Calculated properties

* gaseous InHFCl, name: chlorofluorohydridoindium: ωB97M-V//ωB97X-D3(BJ) energy change on structural relaxation of the cation after vertical ionization -0.71 eV, energy change of the anion on relaxation from the neutral geometry -1.32 eV
* gaseous TeH(NEtMe), name: (ethylmethylamido)hydridotellurium: ωB97M-V//ωB97X-D3(BJ) (remark: the ion is at best metastable) energy change on structural relaxation of the cation after vertical ionization -0.90 eV
* gaseous MoCl2(NH2), name: amidodichloromolybdenum: ωB97M-V//ωB97X-D3(BJ) energy change on structural relaxation of the cation after vertical ionization -0.38 eV, energy change of the anion on relaxation from the neutral geometry -0.48 eV
* gaseous RuF2(CO)2, name: dicarbonyldifluororuthenium: ωB97M-V//ωB97X-D3(BJ) (remark: a ground state's spin is unsure) energy change on structural relaxation of the cation after vertical ionization -1.18 eV, energy change of the anion on relaxation from the neutral geometry -1.48 eV